DFT results

crystal	space group	system	theory	E(ε) − E(0) [meV atom⁻¹]	average of the two in-plane principal stresses (tension taken as positive) [GPa]
Mo1 O8 V2	Cmm2	+2% equibiaxial strain in (001)	r2SCAN	11.08	6.901